Computed values

Within PBE0-D3(BJ)//ωB97X-D3(BJ), dissociative electron ionisation of an isolated OsO2Cl2 molecule giving neutral OsO2Cl, Cl⁺ and 2 outgoing electrons (remark: not checked against measurements) is found to have a thermodynamic threshold energy at 0 K of 15.52 eV.
Within r2SCAN-D4//ωB97X-D3(BJ), the gas-phase dissociative electron attachment e⁻ + IrOCl2 → IrCl2 + O⁻ (remark: not checked against measurements) is found to have a thermodynamic threshold energy at 0 K of 3.16 eV.
Within B2GP-PLYP-D3(BJ)//ωB97X-D3(BJ), the gas-phase dissociative electron attachment e⁻ + V(NMe2)3 → V(NMe2)2⁻ + NMe2 (remark: not checked against measurements; a ground state's spin is unsure) is found to have a thermodynamic threshold energy at 0 K of 2.91 eV.
dissociative electron ionisation of an isolated AsCl3 molecule giving neutral AsCl2, Cl⁺ and 2 outgoing electrons was studied in PBE0-D3(BJ)//ωB97X-D3(BJ) (remark: not checked against measurements), where its thermodynamic threshold energy at 0 K equals 16.13 eV.
Within ωB97M-V//ωB97X-D3(BJ), the gas-phase ion-pair formation e⁻ + SiH(NEt2)2 → Si(NEt2)2⁺ + H⁻ + e⁻ (remark: not checked against measurements) is found to have a thermodynamic threshold energy at 0 K of 8.21 eV.
the gas-phase dissociative ionization e⁻ + Hf(NH2)(NMe2)3 → Hf(NH2)(NMe2)2⁺ + NMe2 + 2 e⁻ was studied in r2SCAN-D4//ωB97X-D3(BJ) (remark: not checked against measurements), where its thermodynamic threshold energy at 0 K equals 9.27 eV.
dissociative electron capture by gaseous C2F5 to give CF3CF⁻ and atomic fluorine (parent molecule: pentafluoroethyl radical) was studied in PBE0-D3(BJ)//ωB97X-D3(BJ) (remark: not checked against measurements), where its thermodynamic threshold energy at 0 K equals 3.07 eV.
Within r2SCAN-D4//ωB97X-D3(BJ), dissociative electron capture by gaseous SiH2ClBr to give SiH2Br⁻ and atomic chlorine (remark: not checked against measurements) is found to have a thermodynamic threshold energy at 0 K of 2.72 eV.
Within B2GP-PLYP-D3(BJ)//ωB97X-D3(BJ), dissociative electron ionisation of an isolated WSF2 molecule giving neutral WSF, F⁺ and 2 outgoing electrons (remark: not checked against measurements) is found to have a thermodynamic threshold energy at 0 K of 23.55 eV.
Within ωB97M-V//ωB97X-D3(BJ), the gas-phase ion-pair formation e⁻ + SiPh(OMe)3 → SiPh(OMe)2⁺ + OCH3⁻ + e⁻ (remark: not checked against measurements) is found to have a thermodynamic threshold energy at 0 K of 9.38 eV.
Within r2SCAN-D4//ωB97X-D3(BJ), the gas-phase dissociative electron attachment e⁻ + GeCl3(NCO) → GeCl3⁻ + NCO (remark: not checked against measurements) is found to have a thermodynamic threshold energy at 0 K of -0.03 eV.
Within PBE0-D3(BJ)//ωB97X-D3(BJ), the gas-phase ion-pair formation e⁻ + SrCp → Sr⁺ + Cp⁻ + e⁻ (remark: not checked against measurements) is found to have a thermodynamic threshold energy at 0 K of 6.94 eV.
the reaction Si(SiCl3)Cl2(g) + e⁻ → SiCl2(g) + SiCl3⁻(g) was studied in PBE0-D3(BJ)//ωB97X-D3(BJ) (remark: not checked against measurements), where its thermodynamic threshold energy at 0 K equals -1.11 eV.
Within PBE0-D3(BJ)//ωB97X-D3(BJ), the gas-phase dissociative ionization e⁻ + CH2=C=O → CH2C⁺ + O + 2 e⁻ (parent molecule: ketene) is found to have a thermodynamic threshold energy at 0 K of 18.66 eV.
the gas-phase electron–SnCl2Br2 collision process yielding the SnClBr2⁺ fragment ion, a neutral Cl atom and 2 free electrons was studied in B2GP-PLYP-D3(BJ)//ωB97X-D3(BJ) (remark: not checked against measurements), where its thermodynamic threshold energy at 0 K equals 11.80 eV.
the gas-phase dissociative ionization e⁻ + Ir(MeCp)(C4H6) → Ir(MeCp) + 1,3-C4H6⁺ + 2 e⁻ (ligand: butadiene) was studied in ωB97M-V//ωB97X-D3(BJ) (remark: not checked against measurements), where its thermodynamic threshold energy at 0 K equals 13.48 eV.